DFT results

Formula, Space group, measured, Theory, Remark, Result
Lu2In3Zn3, "Pmm2, no. 25", -, WC, -, calculated band-gap energy 0.00 eV
ScBi2FeO6, "R3, no. 146", -, PBE+U, doubtful, direction-averaged hole mass m_h (harmonic mean) 1.755 m₀
cubic SrRuO3, -, SrRuO3 (Pnma): saturation moment per atom 0.32 μB, PBE, -, net magnetization 0.34 Bohr magnetons per atom
BiSbTe3, "R3m, no. 160", -, PBE+D3(BJ), -, lattice parameter a 4.330 Å; unit-cell edge length c 30.07 Å; D_calc 7.280 g/cm3; mean NN distance 3.063 Å